Fe6Pt5Ni (Immm), +2% biaxial strain in the (100) plane, other dimensions held by EAM (force field) -> energy relative to the unstrained cell 12.22 meV/atom, mean in-plane stress, positive in tension 7.571 GPa
Hf1 Se4 Sr2 (No. 139) by hybrid DFT (HSE06) -> volume 29.3 Å³/atom
Al1 As1 In1 P1 (No. 31), on the lattice of InGaPAs by DFT (r2SCAN) -> lowest optical phonon at the zone centre (negative if imaginary) 66.77 cm⁻¹
In1 N1 (No. 160) by r2SCANh -> theoretical band gap 0.39 eV; vs lab value: In1 N1 (P63mc): band gap = 0.7 eV (300 K, direct)